{"compound": "La6Co2Ge", "space_group": "Immm", "method": "DFT (r2SCAN)", "5d-projected electron count per La site in the occupied bands": 2.3, "occupied La 5d band center relative to the Fermi level [eV]": -1.55, "4f-projected electron count per La site in the occupied bands": 0.2, "occupied La 4f band center relative to the Fermi level [eV]": -1.29, "3d-projected electron count per Co site in the occupied bands": 7.9, "occupied Co 3d band center relative to the Fermi level [eV]": -1.65}
{"compound": "C12H9BrN2", "space_group": "#2", "method": "r2SCAN+rVV10", "4p-projected electron count per Br site in the occupied bands": 5.7, "DOS-weighted average of E − E_VBM over occupied Br 4p states [eV]": -0.18}
{"compound": "Zr2PdCu3In2", "space_group": "#115", "method": "DFT (r2SCAN)", "4d-projected electron count per Zr site in the occupied bands": 3.2, "occupied Zr 4d band center relative to the Fermi level [eV]": -2.59, "4d-projected electron count per Pd site in the occupied bands": 9.2, "occupied Pd 4d band center relative to the Fermi level [eV]": -3.74, "3d-projected electron count per Cu site in the occupied bands": 9.7, "occupied Cu 3d band center relative to the Fermi level [eV]": -3.53}
{"compound": "C16H26O2S2", "space_group": "#2", "method": "r2SCAN+rVV10", "2p-projected electron count per C site in the occupied bands": 3.0, "DOS-weighted average of E − E_VBM over occupied C 2p states [eV]": -4.69, "1s-projected electron count per H site in the occupied bands": 0.7, "DOS-weighted average of E − E_VBM over occupied H 1s states [eV]": -4.90, "2p-projected electron count per O site in the occupied bands": 4.8, "DOS-weighted average of E − E_VBM over occupied O 2p states [eV]": -2.61}
{"compound": "Rb2Ge4O7", "space_group": "#164", "method": "DFT (r2SCAN)", "4p-projected electron count per Rb site in the occupied bands": 6.0, "DOS-weighted average of E − E_VBM over occupied Rb 4p states [eV]": -9.76, "4s-projected electron count per Ge site in the occupied bands": 1.0, "DOS-weighted average of E − E_VBM over occupied Ge 4s states [eV]": -5.52, "4p-projected electron count per Ge site in the occupied bands": 1.2, "DOS-weighted average of E − E_VBM over occupied Ge 4p states [eV]": -3.81}
{"compound": "CsAgBiBr6", "space_group": "#5", "method": "r2SCAN+rVV10", "5p-projected electron count per Cs site in the occupied bands": 6.0, "DOS-weighted average of E − E_VBM over occupied Cs 5p states [eV]": -6.95, "4d-projected electron count per Ag site in the occupied bands": 9.6, "DOS-weighted average of E − E_VBM over occupied Ag 4d states [eV]": -3.25, "6s-projected electron count per Bi site in the occupied bands": 2.0, "DOS-weighted average of E − E_VBM over occupied Bi 6s states [eV]": -9.43}
{"compound": "YAu4Ge2", "space_group": "#65", "method": "DFT (r2SCAN)", "4p-projected electron count per Ge site in the occupied bands": 3.1, "occupied Ge 4p band center relative to the Fermi level [eV]": -4.39}
{"compound": "Ir2Ga13", "space_group": "#2", "method": "DFT (r2SCAN)", "5d-projected electron count per Ir site in the occupied bands": 8.0, "occupied Ir 5d band center relative to the Fermi level [eV]": -3.41, "4s-projected electron count per Ga site in the occupied bands": 1.1, "occupied Ga 4s band center relative to the Fermi level [eV]": -6.31, "4p-projected electron count per Ga site in the occupied bands": 1.9, "occupied Ga 4p band center relative to the Fermi level [eV]": -4.26}